With r2SCAN meta-GGA, we obtain for the PdIn2(010) surface in I4/mmm (5.5 Å thin film) a work function of 4.26 eV.

With DFT (PBEsol), we obtain for the C49 zirconium disilicide(001) surface (9.1 Å thin film) a work function of 4.39 eV. In the lab, ZrSi2 (Cmcm) shows a work function of 3.95 eV.